According to ωB97X-D3(BJ), the gas-phase protolysis Ni(dmap)2 + CH3OH → Ni(CH3O)(dmap) + Hdmap (Hdmap: 1-dimethylamino-2-propanol, dmap: 1-dimethylamino-2-propoxide) has a Ni-O distance (reacting bond in the first reactant) of 1.84 Å, a Ni-O Mayer bond order (reacting bond in the first reactant) of 1.19, a Hirshfeld charge on the Ni in the first reactant of 0.17 e, a H-O distance (reacting bond in the second reactant) of 0.96 Å and a H-O Mayer bond order (reacting bond in the second reactant) of 0.98.